Calculated properties

HSE12s predicts that MnAg₃S₄ (I4̄2m) has a net magnetic moment of 0.25 μB per atom.